DFT results

With r²SCAN, we obtain for Ca2NiS in Cmcm a crystal density of 3.08 g/cc, a formation energy with respect to competing phases of 74 meV per atom, an atomization energy per atom of 4.16 eV/atom and a density of states at the Fermi level of 0.24 per eV per atom.